hydroxylated monoclinic HfO2(-111), with 2.3 terminal OH and 2.3 bridging OH per nm², surface Hf atom (bonded to 6 O, and to N of the adsorbate; 1.6 Å below the adsorbate-free surface's top heavy atom) beside the adsorbed product of the step O-H* + SiMe2(NMe2)2 → O-SiMe2(NMe2)* + HNMe2, coverage 0.76 per nm² / r2SCAN+rVV10 (remark: the product may have lower forms) / smallest bond length d(Hf–O): 2.07 angstrom / longest Hf-O bond distance: 2.21 angstrom / hafnium–nitrogen bond distance to the adsorbate: 2.59 angstrom